{"formula": "thermal ALD of MoSi2 on Si-terminated hexagonal MoSi2(10-11) from Mo(CO)6, then Si2H6", "case": "doses: 10 Pa for 2 s then 100 Pa for 10 s, with 5 s purges", "xc": "a mean-field microkinetic model on RPBE//rev-vdW-DF2 (worse than guessing on published processes)", "remark": "this model missed its lab check; the model has no sink for the precursor's carbon, so any that stays limits growth; no growth of MoSi2; that may be false, as this functional puts deposition too far uphill", "net number of Mo atoms deposited per unit area per cycle at 400 °C [atoms/nm²]": 0.00, "net number of Si atoms deposited per unit area per cycle at 400 °C [atoms/nm²]": 0.00}